Task: estimate the rev-vdW-DF2 result for the reaction Mo(CH2CHCH2)Cp(CO)2* + H* → MoCp(CO)2* + CH3CHCH2* on Mo(321) (remark: the saddle is only one stage's, and another may be higher; a lower path, on which other bonds change too, may exist; the barrier may be far too high, as the path may not begin at the reactant's lowest pose; DFT didn't follow the whole path).
Answer: Mo-C distance in the transition state (breaking bond) 2.49 Å, C-H distance in the transition state (forming bond) 1.55 Å, magnitude of the transition state's imaginary frequency (rigid slab) 827 cm-1, net Bader charge on the adsorbate in the transition state -2.48 e and zero-point correction to the forward barrier 0.11 eV